{"compound": "gamma′-GaSe", "space_group": "R-3m", "method": "r²SCAN+rVV10 shifted to the HSE06 gap", "refractive index perpendicular to the c axis at 589 nm": 2.88, "real part of the refractive index for E ∥ c at 589 nm": 2.92, "observed": "GaSe (phase not stated): refractive index 2.98 (single crystal, at 694 nm, in the basal plane, 293 K), refractive index 2.72 (single crystal, at 694 nm, along c, 293 K)"}
{"compound": "PbGeTe2", "space_group": "R-3m", "method": "r²SCAN shifted to the HSE06 gap + spin-orbit coupling", "refractive index perpendicular to the c axis at 589 nm": 4.07, "real part of the refractive index for E ∥ c at 589 nm": 4.08}
{"compound": "HAsO2", "space_group": "Pna21", "method": "r²SCAN+rVV10 shifted to the HSE06 gap", "refractive index along the a axis at 589 nm": 1.79, "refractive index along the b axis at 589 nm": 1.85, "real part of the refractive index for E ∥ c at 589 nm": 1.93}
{"compound": "VZnFrP6O18", "space_group": "P1", "method": "r²SCAN+U shifted to the HSE06 gap", "n (λ = 589 nm, E at 47° to a)": 1.56, "index of refraction at 589 nm along a principal axis tilted 31° from b": 1.57, "n (λ = 589 nm, E at 43° to a)": 1.59}
{"compound": "LiRb2PO4", "space_group": "Cmc21", "method": "r²SCAN shifted to the HSE06 gap", "refractive index along the a axis at 589 nm": 1.58, "refractive index along the b axis at 589 nm": 1.59, "real part of the refractive index for E ∥ c at 589 nm": 1.58}
{"compound": "Al2ZnS4", "space_group": "Pm", "method": "r²SCAN shifted to the HSE06 gap", "refractive index along the b axis at 589 nm": 2.23, "refractive index at 589 nm for light polarized nearly perpendicular to the ab plane": 2.28, "n (λ = 589 nm, E at 5° to a)": 2.31}
{"compound": "Rb2MoO6Se", "space_group": "Pnma", "method": "r²SCAN shifted to the HSE06 gap", "refractive index along the a axis at 589 nm": 1.89, "refractive index along the b axis at 589 nm": 1.93, "real part of the refractive index for E ∥ c at 589 nm": 1.87}
{"compound": "BaGeRuO6", "space_group": "P312", "method": "r²SCAN shifted to the HSE06 gap", "refractive index perpendicular to the c axis at 589 nm": 2.61, "real part of the refractive index for E ∥ c at 589 nm": 2.27}
{"compound": "K7Fe5S10", "space_group": "C2/c", "method": "r²SCAN+rVV10 shifted to the HSE06 gap", "refractive index along the b axis at 589 nm": 2.10, "real part of the refractive index for E ∥ c at 589 nm": 2.15, "refractive index n at 589 nm for polarisation normal to (100)": 2.62}
{"compound": "ScZnAgF6", "space_group": "P-31c", "method": "r²SCAN shifted to the HSE06 gap", "refractive index perpendicular to the c axis at 589 nm": 1.54, "real part of the refractive index for E ∥ c at 589 nm": 1.52}
{"compound": "CoCu2SiS4", "space_group": "Pmn21", "method": "r²SCAN shifted to the HSE06 gap", "refractive index along the a axis at 589 nm": 2.88, "refractive index along the b axis at 589 nm": 3.07, "real part of the refractive index for E ∥ c at 589 nm": 2.96}
{"compound": "TlK3F4", "space_group": "I4/mmm", "method": "r²SCAN shifted to the HSE06 gap + spin-orbit coupling", "refractive index perpendicular to the c axis at 589 nm": 1.64, "real part of the refractive index for E ∥ c at 589 nm": 1.61}
{"compound": "Bi2AlLiK2", "space_group": "Ibam", "method": "r²SCAN+rVV10 shifted to the HSE06 gap", "refractive index along the a axis at 589 nm": 3.65, "refractive index along the b axis at 589 nm": 3.52, "real part of the refractive index for E ∥ c at 589 nm": 3.98}
{"compound": "WO3", "space_group": "P212121", "method": "r²SCAN shifted to the HSE06 gap", "refractive index along the a axis at 589 nm": 2.40, "refractive index along the b axis at 589 nm": 2.48, "real part of the refractive index for E ∥ c at 589 nm": 2.29, "observed": "WO3 (P21/c): refractive index 2.5 (single crystal, 298 K, mean of principal indices, modified Chaulnes method)"}
{"compound": "FeTe", "space_group": "Cmme", "method": "r²SCAN+rVV10 shifted to the HSE06 gap", "refractive index along the a axis at 589 nm": 5.71, "refractive index along the b axis at 589 nm": 4.21, "real part of the refractive index for E ∥ c at 589 nm": 3.80}
{"compound": "LaTlTeS", "space_group": "R-3m", "method": "r²SCAN+rVV10 shifted to the HSE06 gap", "refractive index perpendicular to the c axis at 589 nm": 3.31, "real part of the refractive index for E ∥ c at 589 nm": 3.56}